DFT results

cubic LuNi$_{6}$Se$_{8}$ (Fm$\bar{3}$m, no. 225) by r²SCAN => electronic density of states near the Fermi level (within about 0.4 eV) 0.742 states/eV per atom, polycrystalline shear modulus in the Voigt-Reuss-Hill approximation 7.32 GPa, E$_{Hill}$ 21.26 GPa, elastic constant C$_{11}$ 78.62 GPa, elastic constant C$_{12}$ 69.79 GPa, elastic constant C$_{44}$ 10.28 GPa
Ga2CrTeO8 (Cmmm), on the lattice of In2CrTeO8 by SOGGA11 => electronic density of states near the Fermi level (within about 0.4 eV) 0.192 states/eV per atom, near-E$_{F}$ spin polarization 99.31 %, max. atomic spin moment m$_{s}$ 2.083 Bohr magnetons
orthorhombic Co$_{3}$Ni$_{3}$Cu$_{2}$ (Pmn2$_{1}$, no. 31), +2.25% [010]/[100] shear strain by r²SCAN => electronic density of states near the Fermi level (within about 0.4 eV) 0.862 states/eV per atom, near-E$_{F}$ spin polarization -66.79 %, max. atomic spin moment m$_{s}$ 1.911 Bohr magnetons
Zr4PtIn2Ga (I4mm) by r²SCAN => electronic density of states near the Fermi level (within about 0.4 eV) 0.653 states/eV per atom, relative energy E$_{rel}$ (reference: I4/mmm ordering) 0.108 meV atom⁻¹
rhombohedral Co$_{3}$Al$_{2}$Se$_{6}$ (R3, no. 146) by GGA-PBEsol => electronic density of states near the Fermi level (within about 0.4 eV) 0.709 states/eV per atom, near-E$_{F}$ spin polarization -17.06 %, max. atomic spin moment m$_{s}$ 1.258 Bohr magnetons
tetragonal HgInGa$_{4}$Se$_{8}$ (P$\bar{4}$2m, no. 111), under biaxial strain of -0.5% in the (001) plane by r²SCAN => electronic density of states near the Fermi level (within about 0.4 eV) 0.286 states/eV per atom, total energy per atom referenced to zero strain 0.279 meV atom⁻¹, average in-plane stress (tensile positive) -0.235 GPa
trigonal In$_{3}$NAs$_{2}$ (P3m1, no. 156), pressurized to 4 GPa by SCAN+rVV10 => electronic density of states near the Fermi level (within about 0.4 eV) 0.103 states/eV per atom
tetragonal CrCoPt$_{6}$ (P4mm, no. 99) by GGA-PBEsol => electronic density of states near the Fermi level (within about 0.4 eV) 1.304 states/eV per atom, polycrystalline shear modulus in the Voigt-Reuss-Hill approximation 110.3 GPa, E$_{Hill}$ 290.1 GPa, elastic constant C$_{11}$ 372.8 GPa, elastic constant C$_{12}$ 209.2 GPa, elastic constant C$_{13}$ 205.0 GPa
OsCo5Ga6 (Immm) by GGA-PBEsol => electronic density of states near the Fermi level (within about 0.4 eV) 0.487 states/eV per atom
cubic MgZrNi$_{2}$ (Fm$\bar{3}$m, no. 225) by vdW-DF2 => electronic density of states near the Fermi level (within about 0.4 eV) 0.732 states/eV per atom
rhombohedral LaCuN$_{3}$ (R$\bar{3}$m, no. 166) by LAK => electronic density of states near the Fermi level (within about 0.4 eV) 0.683 states/eV per atom
orthorhombic La$_{2}$Y$_{2}$PtCu$_{3}$ (Pmm2, no. 25), Pmm2 ordering, 50% unlike pairs by GGA-PBEsol => electronic density of states near the Fermi level (within about 0.4 eV) 0.865 states/eV per atom, relative energy vs. the Pmm2 ordering with 75% heteroatomic pairs -2.289 meV atom⁻¹
tetragonal Au$_{2}$ZnGa$_{3}$ (P4$_{2}$/mcm, no. 132) by r²SCAN => electronic density of states near the Fermi level (within about 0.4 eV) 0.342 states/eV per atom
hexagonal TaNbCo$_{4}$ (P6$_{3}$mc, no. 186), FM spin arrangement by DFT-LDA => electronic density of states near the Fermi level (within about 0.4 eV) 1.460 states/eV per atom, max. atomic spin moment m$_{s}$ 0.000 Bohr magnetons
Ti2SSe3 (Pmm2), on the lattice of V2SSe3 by SOGGA (remark: doubtful: the average over energy may be far from the value at the Fermi level itself, and can even change the other way) => electronic density of states near the Fermi level (within about 0.4 eV) 0.486 states/eV per atom
orthorhombic TaNb$_{5}$P$_{6}$ (Amm2, no. 38), under biaxial strain of -2% in the (100) plane by GGA-PBEsol => electronic density of states near the Fermi level (within about 0.4 eV) 0.274 states/eV per atom, total energy per atom referenced to zero strain 12.04 meV atom⁻¹, average in-plane stress (tensile positive) -6.207 GPa
CaTiIrAl (P4/nmm) by optB88-vdW (remark: doubtful) => electronic density of states near the Fermi level (within about 0.4 eV) 0.458 states/eV per atom
GdCo2Ge2 (I4/mmm), +4.5% shear strain between [001] and [100] by PBEsol+U => electronic density of states near the Fermi level (within about 0.4 eV) 0.708 states/eV per atom, max. atomic spin moment m$_{s}$ 6.936 Bohr magnetons
trigonal TaNbZr$_{2}$Se$_{6}$Te$_{2}$ (P3m1, no. 156), constrained to the TaNbPt$_{2}$Se$_{6}$Te$_{2}$ lattice by HSE => electronic density of states near the Fermi level (within about 0.4 eV) 0.349 states/eV per atom
cubic IrRhZnAl (F$\bar{4}$3m, no. 216) by HSE (remark: doubtful) => electronic density of states near the Fermi level (within about 0.4 eV) 0.222 states/eV per atom
trigonal Ti$_{7}$W$_{6}$O$_{30}$ (P3, no. 143) by HSE => electronic density of states near the Fermi level (within about 0.4 eV) 0.182 states/eV per atom
tetragonal Ru$_{5}$Sn$_{2}$Si (I4/mmm, no. 139) by r²SCAN (remark: doubtful: it relaxed to a cell whose proportions differ from the given one's by over 8%) => electronic density of states near the Fermi level (within about 0.4 eV) 0.649 states/eV per atom, near-E$_{F}$ spin polarization 18.83 %, max. atomic spin moment m$_{s}$ 1.771 Bohr magnetons
monoclinic AlTeS (P2$_{1}$/c, no. 14), constrained to the InTeS lattice by GGA-PBEsol => electronic density of states near the Fermi level (within about 0.4 eV) 0.209 states/eV per atom
Ba2Ca2Hg4BiSb3 (Cm) by optB88-vdW => electronic density of states near the Fermi level (within about 0.4 eV) 0.323 states/eV per atom